Formula  Functional  Remark  Bond dissociation energy at 0 K [eV]
gas-phase dissociation HfCp(NH2)3 → Hf(NH2)3 + Cp  r2SCAN-D4//ωB97X-D3(BJ)  not checked against measurements  4.11